Computed values

At the DFT-r2SCAN level, InAl3BAs5 in R3m shows a volume of 22 Å³/atom.
According to PET-OMAD-S (machine-learned potential), AgScCaSrTe4 in P2/m has a volume of 29 Å³/atom.